{"formula": "bare Mo(110)", "case": "reaction [C6H17N2Si]* + MoO2(acac)2 → acac* + [C6H17N2Si]MoO2(acac)* (MoO2(acac)2 = bis(acetylacetonato)dioxomolybdenum) at a full inhibitor layer of bis(dimethylamino)dimethylsilane (bound by SiMe2(NMe2)2 → SiC6H17N2* + ½ H2; 2.0 per nm²), 1.54 nm² cell", "xc": "optB88-vdW//r2SCAN+rVV10", "remark": "not checked against measurements; from a constrained structure, not a true saddle", "transition-state energy (relative to the separated reactants) [eV]": 2.60}
{"formula": "amorphous InGaZnO4", "case": "O atom (bonded to 1 In and 2 Ga at 1.83 to 2.24 Å), defect-free, quenched sample 8", "xc": "r2SCAN", "remark": "such values missed their lab check; a learned potential made the glass", "quadrupole coupling C_Q of ¹⁷O [MHz]": 4.66, "field-gradient asymmetry η": 0.32}
{"formula": "Al", "sg": "Fm-3m", "case": "(310) cleavage, with a stepped cut in a cell of 6.31 × 7.98 Å", "xc": "r2SCAN+rVV10 on r2SCAN geometries", "remark": "not checked against measurements", "relaxed work of separation (both faces together, for the lowest structure found in r2SCAN) [J/m²]": 2.66}
{"formula": "electron-impact cracking of CF3OCHF2 gas to CF3OCHF⁺ + F + 2e⁻", "case": "parent molecule: difluoromethyl trifluoromethyl ether", "xc": "PBE0-D3(BJ)//ωB97X-D3(BJ)", "thermochemical threshold energy at 0 K [eV]": 13.07}
{"formula": "H3O⁺-assisted hydrolytic Si–C bond rupture in aqueous medium (Si(OH)3-CH2SiH3 cluster for SiC or SiCO)", "case": "2 further explicit waters, etchant at 1 mol/L, dissociative path", "xc": "ωB97M-V/C-PCM//B3LYP-D4", "remark": "this method missed its lab check; the change with temperature is unreliable; probably too high, as the hydronium must stay beside the bond", "log10 of the Eyring rate per bond in s⁻¹ (80 °C, 1 mol/L of etchant)": -10.0, "log10 of the Eyring rate per bond in s⁻¹ (160 °C, 1 mol/L of etchant)": -7.4}
{"formula": "single oxygen vacancy flanked by 2 N that substitute for 2 O, near the interface of amorphous Al2O3 on amorphous InGaZn4O7", "case": "0.1 Å into the amorphous Al2O3 from interface 1", "xc": "TASK", "remark": "one site in one model; shallow levels aren't counted; the defect moves or rebonds away from this site; includes a wider rearrangement of the stack", "stable charge with the Fermi level at the VBM of amorphous InGaZn4O7 [e]": 4, "stable charge with the Fermi level at the CBM of amorphous InGaZn4O7 [e]": 0.00}
{"formula": "Si(100)-(2×1), with one OH and one H on each dimer, and every OH on the same side of the row", "case": "F atom (in F4S, which has no bond to the surface; bonded to S; one of 2 alike) of reacted SF6 (split into F4S (with no bond to the surface) and 2 × F (on Si)), coverage 0.85 per nm²", "xc": "PBEsol ΔSCF on r2SCAN+rVV10 geometries", "remark": "its lab check passed, but had no case like this; other products may be lower; less sure, as electrons probably drifted into a level that the hole pulls down", "core-level F 1s binding energy (from the vacuum level of the adsorbate-free surface, calibrated to one measured line) [eV]": 692.50}
{"formula": "the gas-phase dissociative electron attachment e⁻ + CF2Cl → CFCl⁻ + F", "xc": "CCSD(T)//ωB97X-D3(BJ)", "remark": "not checked against measurements", "thermochemical threshold energy at 0 K [eV]": 2.89}
{"formula": "hydroxylated α-Al2O3(0001) (15.3 bridging OH/nm²)", "case": "band of the O-H stretch of weakly hydrogen-bonded OH bonded to two Al (3 modes per cell) at the reacting site after the step O-H* + HfCl4 → O-HfCl3* + HCl, 1.4 nm² cell", "xc": "r2SCAN+rVV10", "remark": "the product may have lower forms", "mean length of the stretching bonds [Å]": 0.964, "Cartesian force constant between the bond's two atoms (along the bond) [eV/Å²]": 47.5, "hydrogen-bond length from H to Cl [Å]": 2.30}
{"formula": "B ingress at the Al-terminated (110) face of Al3Ta", "case": "1.4 B atoms/nm², from its most stable site on the surface to that up to 2.15 Å deep", "xc": "rev-vdW-DF2 + harmonic transition-state theory", "remark": "not checked against measurements; a lower route may have been missed; the saddle leads to a state with a displaced host atom", "log10 of the rate constant in s⁻¹ (200 °C)": 8.7, "log10 of the rate constant in s⁻¹ (300 °C)": 9.5, "log10 of the rate constant in s⁻¹ (400 °C)": 10.0}
{"formula": "amorphous InGaZnO_x (In/Ga/Zn molar ratio 1/2/1)", "case": "Zn atom (bonded to 4 O; to 5 O without the defect; 3.16 Å from the defect) at an O vacancy holding one H (charge +1; as H on metal; the missing O was bonded to 1 In and 2 Ga; nearest metals Ga at 1.9 Å, In at 2.0 Å, Ga at 2.9 Å, In at 3.1 Å and Zn at 3.3 Å)", "xc": "LAK on r2SCAN geometries", "remark": "such values missed their lab check; a learned potential made the glass; includes a lasting rearrangement of the glass", "quadrupole coupling C_Q of ⁶⁷Zn [MHz]": 35.5}
{"formula": "ZrO2 (polar orthorhombic Pca2₁) doped with Ca on 3.12% of the cation sublattice and charge-balanced by vacancies on 1.56% of O sites", "case": "(111) film at -3% biaxial strain, one quasi-random Zr31CaO63 cell, uniform polarization reversal through the tetragonal structure", "xc": "r2SCAN+rVV10", "remark": "not checked against measurements; the tetragonal structure is distorted; the reversed state isn't stable", "barrier to reach the tetragonal phase [meV per formula unit]": 13.5}
{"formula": "Ga(NEt2)3 adsorbed on α-cristobalite SiO2(101) with 4.9 single silanols per nm²", "case": "coverage 0.61 per nm², reacted: GaC12H31N3 (with H from the surface, on O)", "xc": "r2SCAN+rVV10", "remark": "this method missed its lab check; counts from the monomer, though the vapour can be largely dimers; other products may be lower", "reactive adsorption energy from the gas (negative if exothermic) [eV]": -2.74}
{"formula": "the aqueous equilibrium [Sr(NH3)(H2O)8]²⁺ ⇌ [Sr(NH3)(OH)(H2O)5]⁺ + 2 H2O + H⁺", "xc": "ωB97M-V/SMD//B3LYP-D4 with no outer waters and a literature proton hydration energy", "remark": "this method missed its lab check; the method's mean absolute error on like measurements is 4.1 log units", "pKa at 25 °C": 13.5, "standard Gibbs energy of reaction at 25 °C [kJ/mol]": 76.9}
{"formula": "two-atom system of uncharged Li and Pd in free space", "case": "lowest electronic state found, the interaction energy over the bare nuclei's repulsion", "xc": "scalar-relativistic r2SCAN", "remark": "not checked against measurements", "screening function (0.35 Å apart)": 0.144, "screening function (0.4 Å apart)": 0.115, "screening function (0.45 Å apart)": 0.0928, "screening function (0.5 Å apart)": 0.0755, "screening function (0.6 Å apart)": 0.0515, "screening function (0.7 Å apart)": 0.0359}
{"formula": "amorphous In2O3 with one O atom replaced by N", "case": "mean over 8 sites with 3 In around the defect's anion, Fermi level at the conduction band minimum, against ½N2 and ½O2", "xc": "HSE06", "remark": "a learned potential made the glass; not checked against measurements, and a related check on crystals missed; a single hole may be bound too weakly", "formation energy (charge 0) [eV]": 4.55}
{"formula": "coherent epitaxial Zn film on Mg(0001)", "xc": "PBEsol", "remark": "the same calculation in r2SCAN+rVV10 missed its lab check on wetting", "energy per atom to add monolayer 1 from the unstrained bulk metal (negative if it wets) [eV]": 0.38, "energy per atom to add monolayer 2 from the unstrained bulk metal [eV]": 0.16, "energy per atom to add monolayer 3 from the unstrained bulk metal [eV]": 0.15, "change in surface energy from the first monolayer, against the bulk metal [J/m²]": 0.70, "binding energy per atom of the first monolayer against free atoms (positive if bound) [eV]": 1.20, "energy per atom to bury the first monolayer under the substrate's top layer [eV]": -0.30}
{"formula": "Co(CH3N(CH2)CH2CH2N(CH3)CH3)Cl2 adsorbed on CoAl(110) terminated by both Al and Co atoms", "xc": "RPBE//rev-vdW-DF2", "remark": "the same calculation in rev-vdW-DF2 missed its lab check", "formation energy (against Co(s), CH4(g), NH3(g), HCl(g) and H2(g)) [eV]": 6.87}
{"formula": "acid-assisted (H3O⁺) Si–N bond breaking by H2O at Si(OH)2-NH in the Si3N4 model ring Si(OH)2NH(SiH2NH)2 in aqueous medium", "case": "3 further explicit waters, etchant at 1 mol/L, associative path", "xc": "r2SCAN-D4/SMD//B3LYP-D4", "remark": "this method missed its lab check; in ωB97M-V/SMD it lies below a neighboring minimum, so is no barrier from that side", "Gibbs energy of the second transition state relative to the separated reactants (2 H transfers, 25 °C) [kJ/mol]": 25.9, "Gibbs energy of the third transition state relative to the separated reactants (Si-N breaks, 25 °C) [kJ/mol]": 37.0}
{"formula": "gaseous InCl(NMe2)2", "case": "name: chlorobis(dimethylamido)indium", "xc": "ωB97X-D3(BJ)", "Hirshfeld charge on the In atom [e]": 0.66, "Hirshfeld charge on the Cl atom [e]": -0.29, "Hirshfeld charge on each dimethylamido ligand [e]": -0.19}
{"formula": "the reaction CH3N* → CH2N* + H* on Si-terminated ZrSi2(021) (axes c < a < b)", "xc": "optB88-vdW//rev-vdW-DF2", "remark": "the same calculation in rev-vdW-DF2 missed its lab check", "activation barrier from the adsorbed reactant [eV]": 0.93}
{"formula": "an isolated pair of neutral Nb and Ba atoms", "case": "lowest electronic state found, relative to the separate atoms", "xc": "scalar-relativistic r2SCAN", "remark": "not checked against measurements", "interaction energy (0.35 Å apart) [eV]": 8652.5, "interaction energy (0.4 Å apart) [eV]": 5953.0, "interaction energy (0.45 Å apart) [eV]": 4284.9, "interaction energy (0.5 Å apart) [eV]": 3181.2, "interaction energy (0.6 Å apart) [eV]": 1820.5, "interaction energy (0.7 Å apart) [eV]": 1056.4}
{"formula": "fluorinated rutile SnO2(110) (4.7 terminal F/nm², 4.7 bridging F/nm²) after replacement of 3.1 O/nm² with 2 F each", "case": "1.29 nm² cell", "xc": "r2SCAN+rVV10", "remark": "a rebuilt layer, which a real surface needn't reach; sensitive to the slab's thickness", "highest occupied level of the slab's upper half (relative to vacuum) [eV]": -10.56, "lowest unoccupied level of the slab's upper half (relative to vacuum) [eV]": -8.55}
{"formula": "acetic acid adsorbed on 4H-SiC(0001), with one H on each top Si atom", "case": "coverage 1.02 per nm², intact", "xc": "ωB97M-V//r2SCAN+rVV10", "remark": "not checked against measurements", "adsorption energy (negative if bound) [eV]": -0.27}